First-principles data

Formula & Symmetry & Method & Result \\
\hline
VMo$_{2}$Ge & P4$_{2}$/mmc & DFT-r2SCAN & average Bader charge of V 0.71 e; average Bader charge of Mo 0.06 e; average Bader charge of Ge -0.82 e \\
Sr$_{3}$Au$_{2}$In$_{3}$ & Cmcm & DFT-r2SCAN & average Bader charge of Sr 1.35 e; average Bader charge of Au -1.39 e; average Bader charge of In -0.42 e \\
Mg$_{2}$Ni$_{3}$Ga$_{2}$ & R$\bar{3}$m & DFT-r2SCAN & average Bader charge of Mg 1.57 e; average Bader charge of Ni -1.05 e; average Bader charge of Ga 0.01 e \\
RbAgNpCl6 & P-31c & r2SCAN+U & average Bader charge of Rb 0.90 e; average Bader charge of Ag 0.64 e; average Bader charge of Np 2.37 e; average Bader charge of Cl -0.65 e \\
Zr4Nb2Au3C3 & C2/c & DFT-r2SCAN & average Bader charge of Zr 1.77 e; average Bader charge of Nb 1.42 e; average Bader charge of Au -1.25 e; average Bader charge of C -2.05 e \\
NaOsAsO$_{6}$ & C2 & DFT-r2SCAN & average Bader charge of Na 0.91 e; average Bader charge of Os 2.57 e; average Bader charge of As 2.78 e; average Bader charge of O -1.04 e \\
C$_{11}$H$_{8}$Fe$_{2}$O$_{7}$Te$_{2}$ & P$\bar{1}$ & r2SCAN+rVV10 & average Bader charge of Fe 0.60 e; average Bader charge of H 0.05 e; average Bader charge of C 0.56 e; average Bader charge of O -1.18 e; average Bader charge of Te 0.27 e \\
Fe$_{2}$NiPt$_{9}$ & P4/mmm & DFT-r2SCAN & average Bader charge of Fe 1.05 e; average Bader charge of Ni 0.51 e; average Bader charge of Pt -0.29 e \\